{"compound": "Ta6WMo", "space_group": "Fmmm", "method": "r2SCAN", "DOS within ~0.4 eV of E_F [states/eV per atom]": 1.053}
{"compound": "triclinic C18H10F2N2O4", "space_group": "P-1", "method": "r2SCAN+rVV10", "DOS within ~0.4 eV of E_F [states/eV per atom]": 0.084}
{"compound": "monoclinic Mn3Pt5", "space_group": "P2/m", "method": "PBEsol", "DOS within ~0.4 eV of E_F [states/eV per atom]": 0.683, "G_VRH [GPa]": 102.8, "isotropic Young's modulus in the Voigt–Reuss–Hill (VRH) scheme [GPa]": 266.1, "maximum atom-resolved spin moment [μB]": 3.611, "ν (Hill average)": 0.294, "longitudinal sound velocity v_l (polycrystalline) [km/s]": 4.602}
{"compound": "ZrMo2SnSe8", "space_group": "P2/m", "system": "at 1 GPa", "method": "r2SCAN+rVV10", "DOS within ~0.4 eV of E_F [states/eV per atom]": 0.391}
{"compound": "FeRh2Se4", "space_group": "P-1", "method": "LDA", "DOS within ~0.4 eV of E_F [states/eV per atom]": 0.677, "maximum atom-resolved spin moment [μB]": 1.639}
{"compound": "monoclinic Ti7MnB8", "space_group": "Cm", "method": "r2SCAN", "DOS within ~0.4 eV of E_F [states/eV per atom]": 0.399}
{"compound": "monoclinic Ta3SnO8", "space_group": "P2", "system": "same cell size and shape as V3SnO8", "method": "r2SCAN", "DOS within ~0.4 eV of E_F [states/eV per atom]": 0.224}
{"compound": "Ni2Si", "space_group": "Pnma", "method": "mBEEF", "DOS within ~0.4 eV of E_F [states/eV per atom]": 0.392}
{"compound": "tetragonal Mo10B4AsP", "space_group": "I422", "system": "uniaxial [100] strain of -2%", "method": "r2SCAN+D3(BJ)", "DOS within ~0.4 eV of E_F [states/eV per atom]": 0.609, "strain energy per atom [meV per atom]": 5.462, "axial stress under uniaxial loading (tensile positive) [GPa]": -7.129}
{"compound": "tetragonal Ba5Sr3Ca2Zn2", "space_group": "I4mm", "system": "I4mm ordering, 47% unlike pairs", "method": "PBEsol", "DOS within ~0.4 eV of E_F [states/eV per atom]": 1.252, "E − E(Imm2 ordering) [meV per atom]": -5.466}
{"compound": "monoclinic Au3GaSbBi", "space_group": "P2_1/m", "system": "same cell size and shape as Au3InSbBi", "method": "r2SCAN", "DOS within ~0.4 eV of E_F [states/eV per atom]": 0.369}
{"compound": "trigonal FeAg3C6N6", "space_group": "P-31m", "method": "PBEsol", "DOS within ~0.4 eV of E_F [states/eV per atom]": 0.394, "spin polarization P close to the Fermi level [%]": -50.05, "maximum atom-resolved spin moment [μB]": 0.631}
{"compound": "monoclinic HfTaW2Si4C8", "space_group": "Cm", "method": "PBEsol", "DOS within ~0.4 eV of E_F [states/eV per atom]": 0.328}
{"compound": "hexagonal W3GaC2", "space_group": "P6_3/mmc", "system": "(0001) biaxial strain, ε = -2.4%", "method": "SCAN", "DOS within ~0.4 eV of E_F [states/eV per atom]": 0.621}
{"compound": "tetragonal MnRu4Pb3", "space_group": "I4/mmm", "method": "HSE06", "DOS within ~0.4 eV of E_F [states/eV per atom]": 0.346, "maximum atom-resolved spin moment [μB]": 4.373}
{"compound": "NiCoSi4", "space_group": "R-3m", "method": "r2SCAN", "DOS within ~0.4 eV of E_F [states/eV per atom]": 0.179}
{"compound": "Sn3As2Se6", "space_group": "P-31m", "system": "on the lattice of Sn3Sb2Se6", "method": "SOGGA", "DOS within ~0.4 eV of E_F [states/eV per atom]": 0.182}
{"compound": "BaSb7O9", "space_group": "P4/mmm", "method": "BEEF-vdW", "DOS within ~0.4 eV of E_F [states/eV per atom]": 0.151}
{"compound": "cubic Cr4AgHgSe8", "space_group": "F-43m", "method": "PBEsol+SOC", "DOS within ~0.4 eV of E_F [states/eV per atom]": 0.325, "maximum atom-resolved spin moment [μB]": 2.925, "maximum on-site orbital magnetic moment (absolute value) [μB]": 0.015}
{"compound": "ZrTi3B2", "space_group": "P1", "system": "P1 order with 46% unlike pairs", "method": "OFR2", "DOS within ~0.4 eV of E_F [states/eV per atom]": 0.787}
{"compound": "monoclinic Fe10Si", "space_group": "C2/m", "system": "AFM, alternating (010) planes", "method": "mBEEF", "remark": "doubtful: the cells may differ in a second way, such as a distortion that only some of them made, so their differences needn't come from the stated change", "DOS within ~0.4 eV of E_F [states/eV per atom]": 0.896, "maximum atom-resolved spin moment [μB]": 2.187}
{"compound": "orthorhombic BeCu2PbSe4", "space_group": "Ama2", "method": "PBEsol+D3(BJ)", "DOS within ~0.4 eV of E_F [states/eV per atom]": 0.421}
{"compound": "hexagonal Cu3GeTe2", "space_group": "P6_3/mmc", "method": "r2SCAN+rVV10", "DOS within ~0.4 eV of E_F [states/eV per atom]": 0.312}
{"compound": "orthorhombic TaTi3SiC2", "space_group": "Cmcm", "method": "LDA", "DOS within ~0.4 eV of E_F [states/eV per atom]": 0.424}
{"compound": "rhombohedral Zr2WTi2C5", "space_group": "R-3m", "system": "external pressure of 4 GPa", "method": "HSE06", "DOS within ~0.4 eV of E_F [states/eV per atom]": 0.170}
{"compound": "orthorhombic Mn2Fe4CoNi5", "space_group": "Pmm2", "system": "uniaxial [010] strain of +1%", "method": "HSE06", "DOS within ~0.4 eV of E_F [states/eV per atom]": 0.385, "spin polarization P close to the Fermi level [%]": -44.45, "maximum atom-resolved spin moment [μB]": 3.754}
{"compound": "monoclinic SrMgNiPdSi2", "space_group": "Cm", "method": "r2SCAN", "DOS within ~0.4 eV of E_F [states/eV per atom]": 0.418, "E − E(P2/m ordering) [meV per atom]": 15.74}
{"compound": "hexagonal Ga2SbAs", "space_group": "P-6m2", "method": "HSE06", "DOS within ~0.4 eV of E_F [states/eV per atom]": 0.330}
{"compound": "monoclinic MnSnS4", "space_group": "P2/m", "system": "FM spin arrangement", "method": "BEEF-vdW", "DOS within ~0.4 eV of E_F [states/eV per atom]": 0.179, "spin polarization P close to the Fermi level [%]": -0.78, "maximum atom-resolved spin moment [μB]": 3.000}
{"compound": "Mo6Ru7", "space_group": "R-3m", "system": "on the lattice of Mo6Co7", "method": "r2SCAN", "DOS within ~0.4 eV of E_F [states/eV per atom]": 0.878}
{"compound": "orthorhombic Cu5In2", "space_group": "Cccm", "method": "WC", "DOS within ~0.4 eV of E_F [states/eV per atom]": 0.312}
{"compound": "tetragonal Re3Pt12Cu", "space_group": "P4/mmm", "system": "+4.5% shear deformation between [001] and [100]", "method": "r2SCAN+SOC", "DOS within ~0.4 eV of E_F [states/eV per atom]": 1.043}